1. zinc-blende GaAs (space group F-43m), substitutional vanadium impurity at the Ga site, charge -1, spin 3/2, about C3v symmetry, nucleus: As with 3 Ga at 2.42 to 2.44 Å and 1 V at 2.51 Å, 2.51 Å from the atom with the most spin, mean of 3 alike: PBEsol on HSE06 geometries (remark: the isotropic part lacks core polarization; in a test radical the isotropic part was over 25% off the all-electron value) isotropic ⁷⁵As hyperfine coupling a -41.6 MHz, axial ⁷⁵As hyperfine coupling b (A∥ = a + 2b) -4.09 MHz
2. 4H-SiC, Si antisite on the C site complexed with a substitutional As impurity at the Si site, 4H polytype, charge 0, spin 1/2, on the hexagonal site of C and the quasi-cubic site of Si, about Cs symmetry, nucleus: As with 3 C at 1.97 to 1.98 Å and 1 Si at 2.21 Å, part of the defect and with the most spin: PBEsol on HSE06 geometries (remark: this charge is never the stable one; the isotropic part lacks core polarization; in a test radical the isotropic part was over 25% off the all-electron value) isotropic ⁷⁵As hyperfine coupling a 1200 MHz, axial ⁷⁵As hyperfine coupling b (A∥ = a + 2b) 24.3 MHz
3. hexagonal GaN, substitutional Fe impurity at the Ga site complexed with a substitutional As impurity at the N site, charge 0, spin 5/2, about C3v symmetry, nucleus: As with 3 Ga at 2.27 Å and 1 Fe at 2.30 Å, part of the defect, 2.3 Å from the atom with the most spin: DD-PBE0 on HSE06 geometries (remark: the isotropic part lacks core polarization) isotropic ⁷⁵As hyperfine coupling a 70.2 MHz, axial ⁷⁵As hyperfine coupling b (A∥ = a + 2b) 10.3 MHz